Formula; Functional; Remark; Result; observed
Ta2Ni(110) (I4/mcm)/HfO2(001) (P4_2/nmc) interface; r2SCAN+rVV10 with HSE06 band edges; this method failed a lab check: a barrier's change between two metals on one substrate; "n-type SBH 1.56 eV; p-type SBH 4.74 eV"; -
monolayer SnS2 on TiN(100); r2SCAN+rVV10 with HSE06 band edges; this method failed a lab check: a barrier's change between two contacts, against spectra; "n-type SBH 0.133 eV; p-type SBH 2.33 eV"; -
Pt(001) on MgO(001) (rock salt structure); r2SCAN+rVV10 with HSE06 band edges; -; n-type SBH 4.20 eV; -
amorphous Al0.5Zn0.5O0.76N0.33 on GaN; r2SCAN with hybrid band edges; "a learned potential made the glass; this method failed a lab check: barrier for electrons"; conduction-band offset ΔEc (Al0.5Zn0.5O0.76N0.33 minus GaN) 0.739 eV; -
TbMg(110) (Pm-3m)/InS(100) (Pnnm) interface; r2SCAN+rVV10 with HSE06 band edges; "this method failed a lab check: a barrier's change between two metals on one substrate; 4f levels left out"; "n-type SBH 0.000869 eV; p-type SBH 1.89 eV"; -
Nb5Si3(100) (I4/mcm)/HfZrO4(001) (P-1) [baddeleyite (001)] interface; r2SCAN+rVV10 with HSE06 band edges; this method failed a lab check: a barrier's change between two metals on one substrate; "n-type SBH 0.808 eV; p-type SBH 4.56 eV"; -
orthorhombic perovskite-type NaTaO3(120)/Ru(0001) interface; r2SCAN+rVV10 with HSE06 band edges; -; n-type SBH 0.622 eV; -
Ni3P(100) (I-4)/K2HgO2(001) (I4/mmm) interface; r2SCAN+rVV10 with HSE06 band edges; this method failed a lab check: a barrier's change between two metals on one substrate; "n-type SBH 0.716 eV; p-type SBH 2.57 eV"; -
Fm-3m Pt(111) on C2/m Ca3V2O8(201); r2SCAN+rVV10 with HSE06 band edges; this method failed a lab check: a barrier's change between two metals on one substrate; "n-type SBH 1.72 eV; p-type SBH 3.28 eV"; -
P63/mmc Pr(0001) on F-43m BAs(110); r2SCAN+rVV10 with HSE06 band edges; "this method failed a lab check: a barrier's change between two metals on one substrate; 4f levels left out"; "n-type SBH 1.40 eV; p-type SBH 0.351 eV"; -
MnPt(110) (P4/mmm)/V2MoO8(010) (Cmm2) interface; r2SCAN+rVV10 with HSE06 band edges; this method failed a lab check: a barrier's change between two metals on one substrate; "n-type SBH -0.0984 eV; p-type SBH 2.05 eV"; -
TaS2(0001) (P6_3/mmc)/NaInSe2(10-14) (R-3m) interface; r2SCAN+rVV10 with HSE06 band edges; this method failed a lab check: a barrier's change between two metals on one substrate; "n-type SBH 1.59 eV; p-type SBH 0.187 eV"; -
CuAu3(111) (Pm-3m)/HfS2(0001) (P-3m1) interface; r2SCAN+rVV10 with HSE06 band edges; this method failed a lab check: a barrier's change between two metals on one substrate; "n-type SBH 0.250 eV; p-type SBH 1.60 eV"; -
P-3m1 TiTe2(0001) on I-42d CuAlS2(101); r2SCAN+rVV10 with HSE06 band edges; this method failed a lab check: a barrier's change between two metals on one substrate; "n-type SBH 2.05 eV; p-type SBH 1.08 eV"; -
Im-3m Ir3Ge7(100) on I-42m Cu2CdGeTe4(001); r2SCAN+rVV10 with HSE06 band edges; this method failed a lab check: a barrier's change between two metals on one substrate; "n-type SBH 0.167 eV; p-type SBH 0.358 eV"; -
Cu(100) (Fm-3m)/ZrO2(001) (P4_2/nmc) interface; r2SCAN+rVV10 with HSE06 band edges; this method failed a lab check: a barrier's change between two metals on one substrate; "n-type SBH 1.09 eV; p-type SBH 4.60 eV"; Cu on ZrO2: Schottky barrier for electrons 3.25 eV (ALD film on (100) Si, internal photoemission)
Au(110) (Fm-3m)/NaHoS2(10-14) (R-3m) interface, lattice match 3; r2SCAN+rVV10 with HSE06 band edges; "this method failed a lab check: a barrier's change between two metals on one substrate; 4f levels left out"; "n-type SBH 0.918 eV; p-type SBH 2.19 eV"; -
Rh(100) (Fm-3m)/AlInAs2(100) (P-4m2) [zincblende (110)] interface, lattice match 2; r2SCAN+rVV10 with HSE06 band edges; this method failed a lab check: a barrier's change between two metals on one substrate; "n-type SBH 0.958 eV; p-type SBH 0.440 eV"; -
Bi(0001) on ZrO2(−111) (baddeleyite structure); r2SCAN+rVV10 with HSE06 band edges; -; n-type SBH 1.57 eV; -
P4/mbm Mo3B2(110) on P-3m1 HfS2(0001); r2SCAN+rVV10 with HSE06 band edges; this method failed a lab check: a barrier's change between two metals on one substrate; "n-type SBH 0.215 eV; p-type SBH 1.63 eV"; -
Eu on top of AlSb(110); r2SCAN with HSE06 band edges; "this method failed a lab check: a barrier's change between two contacts on one III–V crystal; this method failed a lab check: a barrier's change between two nitrides or other such compounds on Si or Ge"; "n-type SBH 0.888 eV; p-type SBH 0.683 eV"; -
Ag(111) (Fm-3m)/SrWO4(112) (I4_1/a) interface; r2SCAN+rVV10 with HSE06 band edges; this method failed a lab check: a barrier's change between two metals on one substrate; "n-type SBH 1.59 eV; p-type SBH 4.36 eV"; -
monolayer ZrS2 on Al(100); r2SCAN+rVV10 with HSE06 band edges; this method failed a lab check: a barrier's change between two contacts, against spectra; "n-type SBH 0.379 eV; p-type SBH 1.61 eV"; -
C(0001) (P6_3/mmc)/Ca2Si(001) (Pnma) interface; r2SCAN+rVV10 with HSE06 band edges; this method failed a lab check: a barrier's change between two metals on one substrate; "n-type SBH 0.762 eV; p-type SBH -0.0851 eV"; -
Lu(0001) (P6_3/mmc)/MoS2(0001) (P6_3/mmc) interface, lattice match 2; r2SCAN+rVV10 with HSE06 band edges; this method failed a lab check: a barrier's change between two metals on one substrate; "n-type SBH 0.578 eV; p-type SBH 0.868 eV"; -
Im-3m W(100) on I4/mmm Ba4As2O(001); r2SCAN+rVV10 with HSE06 band edges; this method failed a lab check: a barrier's change between two metals on one substrate; "n-type SBH -0.0438 eV; p-type SBH 1.18 eV"; -
Pm-3m TmAu(110) on F-43m AlSb(110); r2SCAN+rVV10 with HSE06 band edges; "this method failed a lab check: a barrier's change between two metals on one substrate; 4f levels left out"; "n-type SBH 0.872 eV; p-type SBH 0.682 eV"; -
VSi2 on Si(001); r2SCAN with HSE06 band edges; -; "n-type SBH 0.655 eV; p-type SBH 0.464 eV"; VSi2 on Si: Schottky barrier for electrons 0.64 eV (n-type, polycrystalline contact, (111) and (100) faces, XPS)
LaNi2(111) (Fd-3m)/InSb(111)A (F-43m) interface; r2SCAN+rVV10 with HSE06 band edges; this method failed a lab check: a barrier's change between two metals on one substrate; "n-type SBH -0.205 eV; p-type SBH 0.293 eV"; -
P6/mmm YSi2(10-10) on F-43m Li2AgSb(110); r2SCAN+rVV10 with HSE06 band edges; this method failed a lab check: a barrier's change between two metals on one substrate; "n-type SBH 0.812 eV; p-type SBH -0.147 eV"; -
Fe(100) (Im-3m)/BaTiO3(100) (P4mm) interface; r2SCAN+rVV10 with HSE06 band edges; this method failed a lab check: a barrier's change between two metals on one substrate; "n-type SBH 0.821 eV; p-type SBH 2.46 eV"; -
Pm-3m NbIr3(110) on C2/m Al2O3(100); r2SCAN+rVV10 with HSE06 band edges; this method failed a lab check: a barrier's change between two metals on one substrate; "n-type SBH 2.42 eV; p-type SBH 4.22 eV"; -